GGA-PBEsol predicts that neutral V$_{Cu}$ in wurtzite-stannite ZnCu$_2$SiSe$_4$ (Cu-rich conditions) has an E$_f$ of -0.03 eV.

GGA-PBEsol gives a (102)-oriented surface of beryllium gallium sulfide BeGa$_2$S$_4$ [I$\bar{4}$2m, No. 121] a surface formation energy of 0.65 J/m².

r²SCAN predicts that the barium tantalum oxide BaTaO$_3$ [Pm$\bar{3}$m, No. 221] has a net magnetization of 0.00 Bohr magnetons per atom.

r2SCAN+rVV10 predicts that CsCl-type PdCa has a density ρ of 5.76 g/cm³, a cohesive energy per atom of 3.97 eV/atom and a Fermi-level density of states of 0.324 per eV per atom.

r2SCANh predicts that LaBi16Sc15O48 [R3] has a theoretical band gap including spin-orbit coupling of 3.72 eV and a density ρ of 7.28 g/cm³.

r²SCAN gives Li$_9$CaMg$_3$ intermetallic [C2/m, No. 12] a modulus of elasticity in shear of 8 GPa and a modulus of elasticity in tension of 22 GPa.

HSE gives Mg5ZnO6 [C2/m] a theoretical energy gap of 5.50 eV.

r2SCAN+rVV10 predicts that ordered Ga$_{0.5}$Al$_{0.5}$N [Pna2$_1$, No. 33] has a net magnetization of 0.00 Bohr magnetons per atom.

r²SCAN predicts that neutral V$_{Se}$ in bismuth gallium selenide BiGa$_2$Se$_4$ [P4/nnc, No. 126] (Se-rich conditions) has an E$_f$ of 2.57 eV.

r²SCAN gives a (10$\bar{1}$)-oriented surface of ruthenium germanide RuGe$_2$ [C2/m, No. 12] a molecular H$_2$O adsorption energy (DFT, r2SCAN) of -0.36 eV.

G₀W₀@r2SCAN gives Zn$_2$BaSi$_2$O$_7$ [Cmcm, No. 63] a theoretical G₀W₀ quasiparticle band gap of 6.43 eV.

r²SCAN predicts that α-NbBiO$_4$ has a density ρ of 7.24 g/cm³, an energy above the convex hull of competing phases of -38 meV per atom and a cohesive energy per atom of 5.65 eV/atom. Measurements on NbBiO4 (phase not stated) find a density of 7.297 g/cm³ (from XRD lattice parameters).